monoclinic Li$_4$SiGeO$_6$ (Cm) was studied in optB86b-vdW (remark: doubtful: it includes the strain energy of another functional's geometry), where its E$_{mix}$ (ref. Li$_2$GeO$_3$ and Li$_2$SiO$_3$, both Cmc21) equals 3.272 meV atom⁻¹.